Computed values

* Ti3VO8 in C2/m, No. 12, Va_O (q = 0) center (site 1 of 3), 36 atoms per supercell: DFT-PBEsol mean radial shift ⟨Δr⟩ of the defect's first neighbours (negative if inward) 0.231 Å, maximum change in position of a host atom 0.292 Å
* Cd2ZnSe2Te in Cm, neutral Cd vacancy (site 4 of 4), 36-atom cell: DFT-PBEsol mean radial shift ⟨Δr⟩ of the defect's first neighbours (negative if inward) -0.253 Å, maximum change in position of a host atom 0.316 Å
* Ti2Ni2AlSb in R3m, No. 160, Ni_Ti (q = 0) center (site 2 of 2), 24 atoms per supercell: DFT-PBEsol mean radial shift ⟨Δr⟩ of the defect's first neighbours (negative if inward) -0.011 Å, maximum change in position of a host atom 0.065 Å
* BiCuSeO in P4/nmm, No. 129, v_Bi (q = 0) center, 32 atoms per supercell: DFT-r2SCAN mean radial shift ⟨Δr⟩ of the defect's first neighbours (negative if inward) 0.193 Å, maximum change in position of a host atom 0.195 Å
* CdZnO2 in P4/mmm, No. 123, v_Cd (q = 0) center, 32 atoms per supercell: DFT-PBEsol mean radial shift ⟨Δr⟩ of the defect's first neighbours (negative if inward) 0.051 Å, maximum change in position of a host atom 0.134 Å
* Sn4As3 in R-3m, No. 166, v_As (q = 0) center (site 1 of 2), 28 atoms per supercell: DFT-r2SCAN mean radial shift ⟨Δr⟩ of the defect's first neighbours (negative if inward) -0.040 Å, maximum change in position of a host atom 0.103 Å
* MgZn4O5 in Cm, No. 8, v_Zn (q = 0) center (site 4 of 4), 30 atoms per supercell: DFT-PBE mean radial shift ⟨Δr⟩ of the defect's first neighbours (negative if inward) 0.224 Å, maximum change in position of a host atom 0.245 Å
* NaFeAs in P4/nmm, No. 129, v_Fe (q = 0) center, 24 atoms per supercell: DFT-PBEsol mean radial shift ⟨Δr⟩ of the defect's first neighbours (negative if inward) -0.091 Å, maximum change in position of a host atom 0.130 Å
* WCrSi4 in C2/m, No. 12, v_Cr (q = 0) center, 36 atoms per supercell: DFT-PBEsol mean radial shift ⟨Δr⟩ of the defect's first neighbours (negative if inward) -0.020 Å, maximum change in position of a host atom 0.056 Å
* AsSb3Se3Te3 in Cm, No. 8, v_Se (q = 0) center (next to 3 As and 3 Sb), 30 atoms per supercell: PBE+D3(BJ) mean radial shift ⟨Δr⟩ of the defect's first neighbours (negative if inward) -0.051 Å, maximum change in position of a host atom 0.309 Å
* AgCuAs2S2 in Pmn21, No. 31, v_Ag (q = 0) center, 24 atoms per supercell: DFT-PBE mean radial shift ⟨Δr⟩ of the defect's first neighbours (negative if inward) -0.173 Å, maximum change in position of a host atom 0.230 Å
* Mo2Se3Te in P3m1, No. 156, v_Se (q = 0) center (site 3 of 3), 24 atoms per supercell: PBE+D3(BJ) mean radial shift ⟨Δr⟩ of the defect's first neighbours (negative if inward) -0.056 Å, maximum change in position of a host atom 0.072 Å
* TiTaSi4 in Amm2, neutral Ti vacancy, 30-atom cell: DFT-PBEsol mean radial shift ⟨Δr⟩ of the defect's first neighbours (negative if inward) -0.106 Å, maximum change in position of a host atom 0.182 Å
* antiferrodistortive SrTiO3, v_O (q = 0) center (6-fold site), 40 atoms per supercell: DFT-PBEsol mean radial shift ⟨Δr⟩ of the defect's first neighbours (negative if inward) 0.141 Å, maximum change in position of a host atom 0.161 Å
* Ta3NbO10 in Amm2, No. 38, v_Ta (q = 0) center (site 1 of 3), 28 atoms per supercell: DFT-PBEsol mean radial shift ⟨Δr⟩ of the defect's first neighbours (negative if inward) -0.140 Å, maximum change in position of a host atom 0.845 Å
* BPS4 in I222, No. 23, v_P (q = 0) center, biaxially strained by +2.4% in the (001) plane, cell of 36 atoms: rev-vdW-DF2 mean radial shift ⟨Δr⟩ of the defect's first neighbours (negative if inward) -0.390 Å, maximum change in position of a host atom 0.462 Å
* InGaP2 in P3m1, No. 156, v_Ga (q = 0) center (site 2 of 3), 36 atoms per supercell: DFT-PBE mean radial shift ⟨Δr⟩ of the defect's first neighbours (negative if inward) -0.016 Å, maximum change in position of a host atom 0.175 Å
* phenacite-type Ge3N4, v_N (q = 0) center (site 2 of 2), 28 atoms per supercell: DFT-PBE mean radial shift ⟨Δr⟩ of the defect's first neighbours (negative if inward) -0.087 Å, maximum change in position of a host atom 0.102 Å
* In2Ga2AlP5 in Cm, neutral P vacancy (site 5 of 5), 30-atom cell: DFT-PBEsol mean radial shift ⟨Δr⟩ of the defect's first neighbours (negative if inward) -0.151 Å, maximum change in position of a host atom 0.740 Å
* TaNbN2 in P-6m2, No. 187, v_Nb (q = 0) center, 36 atoms per supercell: DFT-PBEsol mean radial shift ⟨Δr⟩ of the defect's first neighbours (negative if inward) 0.104 Å, maximum change in position of a host atom 0.156 Å
* ZrTiN2 in R-3m, neutral Zr vacancy, 28-atom cell: DFT-PBE mean radial shift ⟨Δr⟩ of the defect's first neighbours (negative if inward) 0.042 Å, maximum change in position of a host atom 0.139 Å
* Al2Cu in P-3m1, No. 164, Cu_Al (q = 0) center, 27 atoms per supercell: DFT-PBE mean radial shift ⟨Δr⟩ of the defect's first neighbours (negative if inward) -0.031 Å, maximum change in position of a host atom 0.041 Å
* Ga4P3As in Amm2, No. 38, v_Ga (q = 0) center (next to 4 P), 32 atoms per supercell: DFT-r2SCAN mean radial shift ⟨Δr⟩ of the defect's first neighbours (negative if inward) -0.032 Å, maximum change in position of a host atom 0.056 Å
* CdMgZn2Se2Te2 in Cmm2, neutral Mg-on-Zn antisite, 32-atom cell: DFT-PBE mean radial shift ⟨Δr⟩ of the defect's first neighbours (negative if inward) 0.090 Å, maximum change in position of a host atom 0.105 Å
* pyrochlore In2Ge2O7, v_O (q = 0) center (4-fold site), 44 atoms per supercell: DFT-PBEsol mean radial shift ⟨Δr⟩ of the defect's first neighbours (negative if inward) -0.077 Å, maximum change in position of a host atom 0.077 Å
* Mg2HgZn2Te5 in Cm, No. 8, v_Te (q = 0) center (site 4 of 5), 30 atoms per supercell: DFT-PBE mean radial shift ⟨Δr⟩ of the defect's first neighbours (negative if inward) 0.029 Å, maximum change in position of a host atom 1.204 Å
* TiTaCN in R3m, No. 160, v_N (q = 0) center, 28 atoms per supercell: DFT-r2SCAN mean radial shift ⟨Δr⟩ of the defect's first neighbours (negative if inward) 0.046 Å, maximum change in position of a host atom 0.085 Å
* CaTaO3 in Pm-3m, neutral Ca vacancy, 40-atom cell: DFT-PBEsol mean radial shift ⟨Δr⟩ of the defect's first neighbours (negative if inward) 0.102 Å, maximum change in position of a host atom 0.102 Å
* Hf3ZrC4 in Pmmm, No. 47, v_Hf (q = 0) center (site 1 of 2), 32 atoms per supercell: DFT-r2SCAN mean radial shift ⟨Δr⟩ of the defect's first neighbours (negative if inward) 0.114 Å, maximum change in position of a host atom 0.120 Å
* Nb3Al5 in Pmmm, No. 47, v_Al (q = 0) center (site 1 of 4), 32 atoms per supercell: DFT-PBEsol mean radial shift ⟨Δr⟩ of the defect's first neighbours (negative if inward) -0.028 Å, maximum change in position of a host atom 0.068 Å
* Hf2Ta3C5 in Immm, No. 71, v_Ta (q = 0) center (site 2 of 2), 30 atoms per supercell: DFT-PBEsol mean radial shift ⟨Δr⟩ of the defect's first neighbours (negative if inward) 0.050 Å, maximum change in position of a host atom 0.072 Å
* TiSnS4 in P2/m, No. 10, v_Sn (q = 0) center, 24 atoms per supercell: PBE+D3(BJ) (remark: doubtful: the cell, or its vacuum, may be too small for this result) mean radial shift ⟨Δr⟩ of the defect's first neighbours (negative if inward) -0.151 Å, maximum change in position of a host atom 0.929 Å